DFT results

clean, distorted cubic TaN(100) surface, Mg atom (bonded to 7 C, and to N of the surface) of intact adsorbed MgCp2, coverage 0.65 per nm² by RPBE ΔSCF on r²SCAN+rVV10 geometries (remark: not checked against measurements; the thin slab distorts; the surface is metastable, as it has a lower form; partly dissociated, with a bond stretched by over 18%; the slab is probably too thin, so it may be 0.4 eV off) => core-level Mg 2p3/2 binding-energy shift (relative to Mg bonded to 10 C in gaseous MgCp2, after adding the adsorbate-free surface's work function) -1.95 eV
clean β-Si3N4(0001) surface, Mg atom (in C5H5Mg; bonded to 2 C, and to 3 N and Si of the surface) of reacted MgCp2 (split into C5H5Mg (on N and Si) and C5H5 (on Si)), coverage 0.67 per nm² by r²SCAN ΔSCF on r²SCAN+rVV10 geometries (remark: not checked against measurements; the surface is metastable, as it has a lower form; other products may be lower) => core-level Mg 2p3/2 binding-energy shift relative to Mg bonded to 10 C in gaseous MgCp2 -0.47 eV, initial-state part of the Mg 2p3/2 shift (relative to Mg bonded to 10 C in gaseous MgCp2) 0.85 eV, final-state (screening) part of the Mg 2p3/2 shift (relative to Mg bonded to 10 C in gaseous MgCp2) -1.32 eV
bare Ge(100), with buckled dimers (p(2×2)), Mg atom (in C5H5Mg; bonded to 5 C, and to 2 Ge of the surface) of the adsorbed product of the step MgCp2 → Mg(C5H5)* + C5H5*, coverage 0.78 per nm² by HSE06 ΔSCF on r²SCAN+rVV10 geometries (remark: not checked against measurements; the product may have lower forms) => core-level Mg 2p3/2 binding-energy shift relative to Mg bonded to 10 C in gaseous MgCp2 -1.62 eV